Q: What does PBEsol ΔSCF on r2SCAN+rVV10 geometries give for a surface Ta atom (bonded to 5 N, and to Co of the adsorbate; 0.6 Å below the adsorbate-free surface's top heavy atom; one of 2 alike) beside intact adsorbed CoCp2 on bare cubic TaN(100), distorted (coverage 0.65 per nm²) (remark: its lab check passed, but had no case like this; the thin slab distorts; the surface is metastable, as it has a lower form; partly dissociated, with a bond stretched by over 18%; the slab is probably too thin, so it may be 0.4 eV off)?
A: The core-level Ta 4f7/2 binding-energy shift (relative to the substrate's own line) is -0.22 eV.